{"formula": "4H-SiC", "sg": "P63mc", "case": "C on Si's site next to interstitial C, in its lowest form at each charge", "xc": "HSE06", "remark": "not checked against measurements", "relaxation volume (charge +2, Fermi level at the valence band top) [Å³]": 0.2, "relaxation volume (charge +2, Fermi level at the conduction band bottom) [Å³]": 1.0, "slope of the formation energy with tensile biaxial strain in the (001) plane (charge +2, Fermi level at the valence band top) [meV/%]": -75, "slope of the formation energy with tensile strain under uniaxial stress along [100] (charge +2, Fermi level at the valence band top, minimum over orientations) [meV/%]": -105, "slope of the formation energy with tensile strain under uniaxial stress along [100] (charge +2, Fermi level at the valence band top, maximum over orientations) [meV/%]": 122}
{"formula": "diamond cubic elemental silicon", "case": "nearest-neighbor Bi(Si)–Pt(Si) pair, in its lowest form at each charge", "xc": "r2SCAN", "remark": "the spin is unsure", "relaxation volume (charge +1, Fermi level at the valence band top) [Å³]": 14.8, "relaxation volume (charge +1, Fermi level at the conduction band bottom) [Å³]": 12.0, "slope of the formation energy with tensile biaxial strain in the (001) plane (charge +1, Fermi level at the valence band top) [meV/%]": -114, "slope of the formation energy with tensile strain under uniaxial stress along [110] (charge +1, Fermi level at the valence band top, minimum over orientations) [meV/%]": -113, "slope of the formation energy with tensile strain under uniaxial stress along [110] (charge +1, Fermi level at the valence band top, maximum over orientations) [meV/%]": 6}
{"formula": "wurtzite gallium(III) nitride", "case": "nearest-neighbor Cd(Ga)–Ge(Ga) pair, in its lowest form at each charge", "xc": "HSEsol", "remark": "not checked against measurements", "relaxation volume (charge 0) [Å³]": 6.8, "slope of the formation energy with tensile biaxial strain in the (001) plane (charge 0) [meV/%]": -139, "slope of the formation energy with tensile strain under uniaxial stress along [100] (charge 0, minimum over orientations) [meV/%]": -55, "slope of the formation energy with tensile strain under uniaxial stress along [100] (charge 0, maximum over orientations) [meV/%]": -42}
{"formula": "hexagonal La2O3", "sg": "P-3m1", "case": "Sr on La's site next to a vacancy of O, in its lowest form at each charge", "xc": "HSE06", "remark": "not checked against measurements", "relaxation volume (charge +1, Fermi level at the valence band top) [Å³]": 1.7, "relaxation volume (charge +1, Fermi level at the conduction band bottom) [Å³]": 2.5, "slope of the formation energy with tensile biaxial strain in the (001) plane (charge +1, Fermi level at the valence band top) [meV/%]": -17, "slope of the formation energy with tensile strain under uniaxial stress along [100] (charge +1, Fermi level at the valence band top) [meV/%]": -3}
{"formula": "HfSiO4", "sg": "I41/amd", "case": "B on Si's site next to Ti on Hf's site, in its lowest form at each charge", "xc": "HSE06", "remark": "the pair may not be bound; not checked against measurements", "relaxation volume (charge -2, Fermi level at the valence band top) [Å³]": -5.8, "relaxation volume (charge -2, Fermi level at the conduction band bottom) [Å³]": -13.7}